Computed values

Within r2SCAN+U, a V_O⁰ center in Cr1 Np1 O6 Sr2 (space group I4/m, tetragonal) (O-rich conditions) is found to have a ΔEf of 5.17 eV.

Within r2SCAN meta-GGA, a V_N⁰ center in B1 La1 N2 (space group R-3c, rhombohedral) (N-rich conditions) is found to have a ΔEf of 4.48 eV.

Within r2SCAN+rVV10, a V_Cd⁰ center in cadmium thiogallate (CdGa2S4) (Cd-rich conditions) is found to have a ΔEf of 4.14 eV.

A V_Si⁰ center in B1 Li3 O5 Si1 (space group Pna2_1, orthorhombic) (Si-rich conditions) was studied in r2SCAN meta-GGA, where its ΔEf equals 12.61 eV.

Within r2SCAN+U, a neutral O vacancy in CaNiO3 (space group P6322) (O-rich) is found to have a ΔEf of 1.79 eV.

Within r2SCAN meta-GGA, a V_Se⁰ center in sulvanite-type copper niobium selenide (Se-rich conditions) is found to have a ΔEf of 4.04 eV.

A V_O⁰ center in Ac2 O7 Sn2 (space group Fd-3m, cubic) (O-rich conditions) was studied in r2SCAN meta-GGA, where its ΔEf equals 4.85 eV.

Within r2SCAN+U, a V_O⁰ center in Mn2 Na1 O4 (space group P2/m, monoclinic) (O-rich conditions) is found to have a ΔEf of 2.94 eV.

A V_Li⁰ center in B1 Li1 O24 Si11 (space group P1, triclinic) (Li-rich conditions) was studied in r2SCAN meta-GGA, where its ΔEf equals 4.48 eV.

A neutral Ni vacancy in Sc2Ni3Sn2 (space group R3m) (Ni-rich) was studied in r2SCAN meta-GGA, where its ΔEf equals -0.01 eV.

Within r2SCAN meta-GGA, a neutral In vacancy in NaInSi2O6 (space group C2/c) (In-rich) is found to have a ΔEf of 10.45 eV.

A Vac_O⁰ center in K1 O6 Te1 V1 (space group P3, trigonal) (O-rich conditions) was studied in r2SCAN meta-GGA, where its ΔEf equals 1.42 eV.

A V_Se⁰ center in Cs1 Sb2 Se4 (space group P-1, triclinic) (Se-rich conditions) was studied in r2SCAN+rVV10, where its ΔEf equals 0.72 eV.

A V_O⁰ center in Ga4 O7 Sr1 (space group C2/c, monoclinic) (O-rich conditions) was studied in r2SCAN meta-GGA, where its ΔEf equals 3.98 eV.

Within r2SCAN meta-GGA, a V_O⁰ center in zirconium pyroarsenate (space group P2_1/c, monoclinic) (O-rich conditions) is found to have a ΔEf of 2.29 eV.

A neutral S vacancy in PdHf2S6 (space group P-3m1) (S-rich) was studied in r2SCAN+rVV10, where its ΔEf equals 1.48 eV.